Calculated properties

Q: What does HSE06 ΔSCF on r2SCAN+rVV10 geometries give for a surface Zn atom (bonded to 2 F and 3 O; 1.3 Å below the adsorbate-free surface's top heavy atom) beside reacted XeF2 (split into FXe (on O) and F (on Zn)) on fluorinated w-ZnO(101̄0), 11.9 F nm⁻² (surface coverage 0.75 nm⁻²) (remark: its lab check passed, but had no case like this; the surface is metastable, as it has a lower form; its calibration, in a metal, may not carry over; other products may be lower)?
A: The core-level Zn 2p3/2 binding energy (from the vacuum level of the adsorbate-free surface, calibrated to one measured line) is 1028.69 eV.

Q: What does r2SCAN ΔSCF on r2SCAN+rVV10 geometries give for a Zn atom (in C2H5Zn; bonded to C, and to P of the surface) of the adsorbed product of the step ZnEt2 → ZnEt* + Et* on pristine InP(110) (surface coverage 0.68 nm⁻²) (remark: its lab check passed, but had no case like this; its calibration, in a metal, may not carry over; the product may have lower forms)?
A: The core-level Zn 2p3/2 binding energy (from the vacuum level of the adsorbate-free surface, calibrated to one measured line) is 1027.53 eV.

Q: What does HSE06 ΔSCF on r2SCAN+rVV10 geometries give for a Zn atom (in C2H5Zn; bonded to C, and to 2 Cl of the surface) of reacted ZnEt2 (split into C2H5ClZn (with Cl from the slab, on Cl) and C2H5 (on Ge)) on Cl:Si₀.₅Ge₀.₅(100)-(2×1) with both atoms of every dimer singly Cl-terminated (surface coverage 0.82 nm⁻²) (remark: its lab check passed, but had no case like this; one random arrangement of the alloy; its calibration, in a metal, may not carry over; other products may be lower)?
A: The core-level Zn 2p3/2 binding energy (from the vacuum level of the adsorbate-free surface, calibrated to one measured line) is 1028.03 eV.